| compound | symmetry | system | functional | remark | result |
|---|---|---|---|---|---|
| PoSe$_3$ | Im-3m, #229 | +2.25% biaxial strain in the (001) plane | MS0 | doubtful | energy relative to the unstrained cell 9.637 meV/atom |
| ordered Ga$_{0.2}$Al$_{0.8}$P$_{0.4}$As$_{0.6}$ | R3m, #160 | +5.4% shear strain between [11-20] and [0001] | SevenNet-l3i5 (machine-learned potential) | - | energy relative to the unstrained cell 6.147 meV/atom; shear stress 1.641 GPa |
| D024 Pt$_3$Ti | - | +1% biaxial strain in the (0001) plane | DFT (r2SCAN) | - | energy relative to the unstrained cell 3.923 meV/atom; mean in-plane stress, positive in tension 4.418 GPa |
| Pd2Ge | P4/nmm | +1.2% biaxial strain in the (001) plane | PET-MAD-S 1.6 (machine-learned potential) | - | energy relative to the unstrained cell 3.201 meV/atom; mean in-plane stress, positive in tension 2.711 GPa |
| Y4Zn3In | R-3m | -1% biaxial strain in the (11-20) plane | SevenNet-l3i5 (machine-learned potential) | - | energy relative to the unstrained cell 1.423 meV/atom; mean in-plane stress, positive in tension -0.964 GPa |
| BaCu2O3 | Cmmm | +0.5% biaxial strain in the (001) plane | SevenNet-0 (machine-learned potential) | - | energy relative to the unstrained cell 0.725 meV/atom; mean in-plane stress, positive in tension 1.490 GPa |
| CdZnS2 | P-4m2 | -0.8% biaxial strain in the (110) plane | PET-OMat-S (machine-learned potential) | - | energy relative to the unstrained cell 0.672 meV/atom; mean in-plane stress, positive in tension -0.572 GPa |
| AgCo$_9$Cu$_2$ | P-1, #2 | -1.5% biaxial strain in the (001) plane | MACE-MPA-0 (machine-learned potential) | - | energy relative to the unstrained cell 4.290 meV/atom; mean in-plane stress, positive in tension -3.971 GPa |
| CoTa$_2$ | I4/mcm, #140 | -1.5% uniaxial strain along [110] | PET-OMAD-S (machine-learned potential) | - | energy relative to the unstrained cell 1.517 meV/atom; uniaxial stress, positive in tension -2.158 GPa |
| NaSbS2 | C2/m | +1.5% biaxial strain in the (001) plane | DFT (r2SCAN) | doubtful | energy relative to the unstrained cell 2.763 meV/atom |
| GeNi$_9$Sb$_2$ | P4/mmm, #123 | -1% uniaxial strain along [001] | PET-OMat-S (machine-learned potential) | - | energy relative to the unstrained cell 0.551 meV/atom; uniaxial stress, positive in tension -1.456 GPa |
| PtNi2Ge4 | R-3m | +2.4% biaxial strain in the (0001) plane | PET-OMat-S (machine-learned potential) | - | energy relative to the unstrained cell 13.00 meV/atom; mean in-plane stress, positive in tension 5.217 GPa |
| MgHf2Ni9 | P4/mmm | +2.4% biaxial strain in the (001) plane | DFT (r2SCAN) | doubtful | energy relative to the unstrained cell 10.20 meV/atom |
| dibismuth tritelluride | P-3m1, #164 | +2% biaxial strain in the (0001) plane | PET-OMAD-S+D3(BJ) (machine-learned potential) | - | energy relative to the unstrained cell 3.995 meV/atom; mean in-plane stress, positive in tension 0.852 GPa |
| thoreaulite (O$_6$SnTa$_2$) | - | -4.5% biaxial strain in the (010) plane, other dimensions held | DFT-PBEsol | doubtful: two programs disagree under PBEsol | energy relative to the unstrained cell 46.92 meV/atom |
| BaMg2Si2O7 | C2/c | -1% uniaxial strain along [100] | DFT (r2SCAN) | - | energy relative to the unstrained cell 0.312 meV/atom; uniaxial stress, positive in tension -0.770 GPa |